Relaxed structures from a DFT study of SiH2I2 adsorbed on Ni/Si-terminated NiSi(111) precovered with 0.6 iPr-dad per nm²

They can include metastable forms and reference structures, such as a clean host or a free molecule. Learned potentials proposed many of the starting structures, and made any amorphous part.

A slab (C8H18I2N2Ni56Si65), relaxed in rev-vdW-DF2 with the first 68 atoms held:
151
Lattice="12.7812 0 0 -2.3901 12.0786 0 0 0 27.5" pbc="T T F"
Si 12.391 1.375 6
Si 5.402 4.395 6
Si 11.195 7.415 6
Si 4.207 10.434 6
Ni 7.761 0.351 6.214
Ni 0.773 3.371 6.214
Ni 6.566 6.391 6.214
Ni -0.422 9.41 6.214
Si 2.795 2.331 6.349
Si 8.588 5.351 6.349
Si 1.6 8.37 6.349
Si 7.393 11.39 6.349
Si 8.068 2.721 6.425
Si 1.08 5.741 6.425
Si 6.873 8.76 6.425
Si -0.115 11.78 6.425
Ni 10.09 1.681 6.56
Ni 3.102 4.701 6.56
Ni 8.895 7.721 6.56
Ni 1.907 10.74 6.56
Si 5.46 0.657 6.774
Si 11.253 3.677 6.774
Si 4.265 6.697 6.774
Si 10.058 9.716 6.774
Ni 4.741 2.824 7.511
Ni 10.534 5.844 7.511
Ni 3.546 8.863 7.511
Ni 9.339 11.883 7.511
Ni 1.213 1.257 7.78
Ni 7.007 4.277 7.78
Ni 0.018 7.296 7.78
Ni 5.811 10.316 7.78
Si 7.483 0.404 8.517
Si 0.494 3.424 8.517
Si 6.288 6.443 8.517
Si -0.701 9.463 8.517
Ni 8.646 2.4 8.731
Ni 1.658 5.42 8.731
Ni 7.451 8.439 8.731
Ni 0.463 11.459 8.731
Si 10.668 1.36 8.866
Si 3.16 1.75 8.942
Si 3.68 4.379 8.866
Si 8.953 4.77 8.942
Si 9.473 7.399 8.866
Si 1.965 7.789 8.942
Si 2.485 10.419 8.866
Si 7.758 10.809 8.942
Ni 5.182 0.71 9.077
Ni 10.975 3.73 9.077
Ni 3.987 6.749 9.077
Ni 9.78 9.769 9.077
Si 6.345 2.706 9.291
Si -0.643 5.725 9.291
Si 5.15 8.745 9.291
Si -1.838 11.765 9.291
Ni -0.167 1.853 10.028
Ni 5.627 4.873 10.028
Ni -1.362 7.892 10.028
Ni 4.432 10.912 10.028
Ni 9.087 0.286 10.296
Ni 2.099 3.305 10.296
Ni 7.892 6.325 10.296
Ni 0.903 9.345 10.296
Si 8.368 2.453 11.033
Si 1.38 5.472 11.033
Si 7.173 8.492 11.033
Si 0.185 11.512 11.033
Ni 8.338 10.477 11.224
Ni 3.724 1.449 11.292
Ni 9.533 4.46 11.256
Ni 2.538 7.493 11.251
Si 5.741 0.365 11.411
Si 11.543 3.371 11.432
Si 4.045 3.814 11.412
Si 4.549 6.424 11.396
Si 9.833 6.828 11.443
Si 10.343 9.426 11.422
Si 11.027 0.752 11.486
Si 2.854 9.84 11.457
Ni 6.06 2.731 11.571
Ni -0.933 5.756 11.588
Ni 4.868 8.782 11.57
Ni -2.119 11.778 11.572
Si 7.247 4.722 11.74
Si 0.262 7.74 11.733
Si 1.427 1.728 11.76
Si 6.061 10.776 11.793
Ni 7.702 0.873 12.529
Ni 0.686 3.927 12.564
Ni 6.418 6.911 12.669
Ni -0.54 9.946 12.667
Ni 9.949 2.301 12.85
Ni 2.971 5.349 12.796
Ni 1.742 11.368 12.848
Ni 8.753 8.35 12.86
Ni 4.501 3.38 13.607
Si 8.042 10.415 13.629
Ni 11.584 0.433 13.71
Si 3.329 1.32 13.675
Si 9.189 4.325 13.65
Ni 10.293 6.447 13.678
Si 2.27 7.372 13.662
Ni 3.338 9.483 13.677
Ni 1.044 1.748 13.949
Si 6.426 2.277 13.94
Ni 6.827 4.532 13.89
Ni -0.093 7.527 13.897
Si 5.357 8.504 13.918
Si -0.603 5.295 13.989
Si 10.731 8.717 14.018
Ni 5.674 10.731 13.987
Si -1.466 11.615 13.969
Si 3.712 11.875 13.952
Si 11.861 2.829 14.062
Si 4.832 5.721 14.065
Si 9.347 0.514 14.241
Si 2.331 3.622 14.176
Si 8.096 6.503 14.156
Si 1.118 9.524 14.21
N 10.82 9.447 15.613
C -1.404 10.767 15.804
N 0.974 10.168 15.963
H 3.033 9.953 16.057
Si 4.63 5.692 16.441
H 9.748 7.888 16.394
C -0.068 10.852 16.374
H -2.082 11.422 16.374
H 8.329 9.956 16.619
H 4.847 0.279 16.665
I 2.034 4.638 16.651
I 7.379 6.502 16.711
C 10.19 8.82 16.787
C 2.229 10.188 16.779
H 5.095 4.504 17.209
H 0.093 11.575 17.183
H 4.273 6.828 17.346
H 1.951 8.095 17.315
H -0.77 7.795 17.395
C 9.067 9.672 17.385
C 2.538 11.543 17.404
C -1.56 8.418 17.842
C 2.167 9.057 17.802
H 3.574 11.528 17.772
H 9.458 10.59 17.852
H 8.545 9.105 18.169
H 3.136 8.973 18.316
H -1.094 9.305 18.302
H 1.888 11.774 18.262
H 10.735 7.845 18.646
H 1.388 9.249 18.556

A slab (C8H18I2N2Ni56Si65), relaxed in rev-vdW-DF2 with the first 68 atoms held:
151
Lattice="12.7812 0 0 -2.3901 12.0786 0 0 0 30" pbc="T T F"
Si 12.391 1.375 6
Si 5.402 4.395 6
Si 11.195 7.415 6
Si 4.207 10.434 6
Ni 7.761 0.351 6.214
Ni 0.773 3.371 6.214
Ni 6.566 6.391 6.214
Ni -0.422 9.41 6.214
Si 2.795 2.331 6.349
Si 8.588 5.351 6.349
Si 1.6 8.37 6.349
Si 7.393 11.39 6.349
Si 8.068 2.721 6.425
Si 1.08 5.741 6.425
Si 6.873 8.76 6.425
Si -0.115 11.78 6.425
Ni 10.09 1.681 6.56
Ni 3.102 4.701 6.56
Ni 8.895 7.721 6.56
Ni 1.907 10.74 6.56
Si 5.46 0.657 6.774
Si 11.253 3.677 6.774
Si 4.265 6.697 6.774
Si 10.058 9.716 6.774
Ni 4.741 2.824 7.511
Ni 10.534 5.844 7.511
Ni 3.546 8.863 7.511
Ni 9.339 11.883 7.511
Ni 1.213 1.257 7.78
Ni 7.007 4.277 7.78
Ni 0.018 7.296 7.78
Ni 5.811 10.316 7.78
Si 7.483 0.404 8.517
Si 0.494 3.424 8.517
Si 6.288 6.443 8.517
Si -0.701 9.463 8.517
Ni 8.646 2.4 8.731
Ni 1.658 5.42 8.731
Ni 7.451 8.439 8.731
Ni 0.463 11.459 8.731
Si 10.668 1.36 8.866
Si 3.16 1.75 8.942
Si 3.68 4.379 8.866
Si 8.953 4.77 8.942
Si 9.473 7.399 8.866
Si 1.965 7.789 8.942
Si 2.485 10.419 8.866
Si 7.758 10.809 8.942
Ni 5.182 0.71 9.077
Ni 10.975 3.73 9.077
Ni 3.987 6.749 9.077
Ni 9.78 9.769 9.077
Si 6.345 2.706 9.291
Si -0.643 5.725 9.291
Si 5.15 8.745 9.291
Si -1.838 11.765 9.291
Ni -0.167 1.853 10.028
Ni 5.627 4.873 10.028
Ni -1.362 7.892 10.028
Ni 4.432 10.912 10.028
Ni 9.087 0.286 10.296
Ni 2.099 3.305 10.296
Ni 7.892 6.325 10.296
Ni 0.903 9.345 10.296
Si 8.368 2.453 11.033
Si 1.38 5.472 11.033
Si 7.173 8.492 11.033
Si 0.185 11.512 11.033
Ni 9.534 4.438 11.213
Ni 2.53 7.46 11.23
Ni 8.329 10.478 11.234
Ni 3.73 1.451 11.26
Si 5.738 0.368 11.411
Si 11.022 0.767 11.443
Si 11.538 3.395 11.411
Si 4.552 6.412 11.408
Si 10.336 9.407 11.417
Si 4.044 3.811 11.456
Si 9.832 6.786 11.491
Si 2.833 9.831 11.492
Ni 6.059 2.75 11.582
Ni -0.917 5.751 11.576
Ni 4.857 8.78 11.571
Ni -2.124 11.784 11.577
Si 1.451 1.702 11.738
Si 7.254 4.742 11.788
Si 0.245 7.777 11.78
Si 6.036 10.78 11.792
Ni 7.679 0.882 12.532
Ni 6.498 6.924 12.54
Ni -0.507 9.949 12.537
Ni 0.632 3.926 12.682
Ni 9.941 2.287 12.844
Ni 2.943 5.355 12.845
Ni 8.742 8.33 12.851
Ni 1.76 11.399 12.857
Si 9.24 4.366 13.607
Si 2.192 7.417 13.627
Si 7.984 10.371 13.632
Ni 11.487 0.389 13.658
Si 3.45 1.37 13.676
Ni 4.505 3.466 13.68
Ni 10.361 6.471 13.727
Ni 3.319 9.518 13.722
Ni 1.1 1.473 13.901
Si 6.457 2.349 13.947
Si 5.251 8.377 13.937
Si 11.914 2.649 13.978
Ni 6.849 4.621 13.969
Si -0.349 5.542 14.026
Si 4.913 5.852 13.963
Ni -0.133 7.76 13.971
Si 10.67 8.855 14.03
Ni 5.642 10.654 13.987
Si -1.805 11.31 13.981
Si 3.719 11.899 14.018
Si 9.28 0.484 14.224
Si 2.284 3.519 14.213
Si 8.116 6.511 14.246
Si 1.109 9.632 14.252
N 11.951 3.29 15.607
C -0.318 4.62 15.852
N 2.094 4.131 15.972
H 4.16 3.994 16.078
H 10.998 1.608 16.303
H 9.313 3.44 16.368
C 1.018 4.74 16.414
H -1.021 5.233 16.44
C 11.291 2.588 16.726
H 3.47 6.377 16.679
C 3.344 4.2 16.794
C 10.016 3.29 17.201
H 1.149 5.443 17.246
H 3.152 2.099 17.336
C 3.593 5.569 17.416
H 0.372 1.781 17.504
H 10.228 4.269 17.658
C 3.312 3.072 17.822
H 4.632 5.602 17.777
C 12.268 2.321 17.87
H 9.516 2.671 17.961
H -0.184 3.262 18.342
H 2.941 5.769 18.281
H 4.269 3.036 18.362
H 11.782 1.713 18.648
H 2.507 3.233 18.555
I -0.58 6.44 19.928
I 2.792 5.178 21.797
Si 0.405 5.679 22.049
H -0.294 4.44 22.473
H 0.253 6.767 23.049
